According to MS-B86bl, AgAl₃Co₂ (space group P4/mmm) has a V/N of 13.0 A^3/atom.